First-principles data

optB86b-vdW+SOC gives the (111) facet of cubic chromium platinum boride (Cr2Pt6B) (Fm-3m) (thickness t = 4.6 Å) a work function φ of 5.54 eV.
DD-RSH-CAM predicts that Cd5ZnS2Te4 (P1) has a calculated widest gap in the density of states around E_F of 1.634 eV and a calculated energy separation between the highest filled and lowest empty states of 1.634 eV.
r2SCAN+D3(BJ)-ATM predicts that Cd-site Al in tetragonal CdHg2SeTe2 (I-4m2) (1/5 substitution) (remark: doubtful) has a ΔE_sub of 0.23 eV.
MGGAC gives a neutral Sb vacancy in Nb2CSb (R-3m) (28-atom cell) a density of states N(E) averaged over approximately E_F ± 0.4 eV of 0.633 states/eV per atom.
PBEsol gives monoclinic cobalt manganese sulfide (CoMn2S4) (C2/m) (remark: not the ground state) a magnetic moment per atom of 0.40 μB/atom.
r²SCAN predicts that B-site Ga in hexagonal yttrium rhodium boride (YRh3B2) (P6/mmm) (1/12 substitution) has a density of states N(E) averaged over approximately E_F ± 0.4 eV of 0.355 states/eV per atom.
r²SCAN predicts that the (001) facet of cubic vanadium aluminum selenide (V4AlSe8) (F-43m) (thickness t = 5.0 Å) (remark: doubtful: the reference from which the result counts may be unsound) has a surface energy σ of 0.22 J/m^2.
HSE06 gives the (11-20) facet of rhombohedral Sr2SbBr (R-3m) (thickness t = 9.5 Å) a surface energy σ of 0.54 J/m^2.